DFT results

Hf3Ge2 in P4/mbm was studied in r2SCAN, where its formation enthalpy equals -0.77 eV atom⁻¹.
Within r2SCAN, Mn8Fe24Si32C in R3 (ISPIN = 1) is found to have a formation enthalpy of -0.20 eV atom⁻¹.
Within r2SCAN, Zr5N6 in C2/m is found to have a formation enthalpy of -1.84 eV atom⁻¹.
Within r2SCAN, Ga14AlVO24 in P1 is found to have a formation enthalpy of -2.19 eV atom⁻¹.
Ac4GeTe3 in Cmmm was studied in PBEsol, where its formation enthalpy equals -1.39 eV atom⁻¹.
La2NiSn4 in Amm2 was studied in r2SCAN, where its formation enthalpy equals -0.71 eV atom⁻¹.
Within r2SCAN+rVV10, delafossite CuAlO2 in R-3m is found to have a formation enthalpy of -2.33 eV atom⁻¹.
Within r2SCAN, Ho2Cu2Zn in P4/mbm is found to have a formation enthalpy of -0.29 eV atom⁻¹.